DFT results

trigonal F$_2$GeO$_6$P$_2$ [P-3, no. 147]; SevenNet-0+D3(BJ) (machine-learned potential); bulk modulus: 20 GPa
double perovskite Ba$_2$MgMoO$_6$; HSE06+BSE; binding energy of the lowest direct exciton: 1.123 eV
TaAg2Al2Ge [I4/mmm], on the lattice of TaNi2Al2Ge; PBEsol; density of states within about 0.4 eV of the Fermi level: 0.467 states/eV per atom
tetragonal CrN$_4$NbZr$_2$ [I-4m2, no. 119], spins alternating (001) planes; HSE06; theoretical band gap: 0.00 eV
GaAl4PAs4 [Imm2]; MACE-MPA-0 (machine-learned potential); volume: 22.9 Å³ per atom
tetragonal CoCuIn [I4mm, no. 107], at 8 GPa; PBEsol+SOC; theoretical band gap: 0.00 eV
NiRh2Ge3 [P-3m1]; PET-OMat-S (machine-learned potential); volume: 14.3 Å³ per atom
tetragonal Cu$_3$SbTe$_4$ [I-42m, no. 121], +3% biaxial strain in the (001) plane; PET-OMat-S (machine-learned potential); volume: 29.0 Å³ per atom